{"compound": "Ge₂Si₃C₃Sn₂", "space_group": "R3m", "method": "rev-vdW-DF2", "DOS within ~0.2 eV of E_F [states/eV per atom]": 0.154}
{"compound": "Hf₂ZrNiSi₄", "space_group": "Pm", "system": "-1% uniaxial strain along [010]", "method": "r2SCAN", "DOS within ~0.2 eV of E_F [states/eV per atom]": 0.499, "energy relative to the unstrained structure [meV atom⁻¹]": 0.772, "uniaxial stress (+ tensile, − compressive) [GPa]": -1.263}
{"compound": "LaRh₂As₂", "space_group": "P4/nmm", "system": "-0.75% biaxial strain in the (001) plane", "method": "LAK", "DOS within ~0.2 eV of E_F [states/eV per atom]": 0.568}
{"compound": "bcc Nb", "method": "WC", "DOS within ~0.2 eV of E_F [states/eV per atom]": 1.482, "average electron speed at the Fermi level [10⁵ m/s]": 5.716}
{"compound": "MnP-type FeAs", "space_group": "Pnma", "system": "+0.75% biaxial strain in the (100) plane", "method": "LAK", "remark": "doubtful", "DOS within ~0.2 eV of E_F [states/eV per atom]": 0.078}
{"compound": "CoRu", "space_group": "P63/mmc", "method": "r2SCAN", "DOS within ~0.2 eV of E_F [states/eV per atom]": 1.168, "degree of spin polarisation around E_F [%]": 6.74, "maximum atom-resolved spin moment [μ_B]": 1.815}
{"compound": "BiNbSe₄", "space_group": "P-6m2", "method": "PBE+D3(BJ)", "DOS within ~0.2 eV of E_F [states/eV per atom]": 0.847}
{"compound": "Ti₂NbVN₄", "space_group": "Pmmm", "system": "-3% biaxial strain in the (001) plane", "method": "AM05", "DOS within ~0.2 eV of E_F [states/eV per atom]": 0.540}